First-principles data

MnCoSb2 (P-3m1); PBE with spin-orbit coupling in second variation; PBE magnetic anisotropy constant K: -1.51 MJ/m³; magnetocrystalline anisotropy energy per magnetic atom (PBE): -0.358 meV; orbital moment at the site with the largest magnetic moment (PBE): 0.044 Bohr magnetons